First-principles data

crystal; system; theory; remark; nuclear quadrupole coupling constant C_Q of ¹⁷O [MHz]
amorphous InGaZnO4 with a low mass density of 5.24 g cm⁻³; O atom (bonded to 1 In, 1 Ga and 2 Zn at 1.90 to 2.19 Å), melt-quench model no. 5, without defects; HSE06 on r2SCAN geometries; "such values missed their lab check; a learned potential made the glass; the sign means little, as η is near 1"; -3.20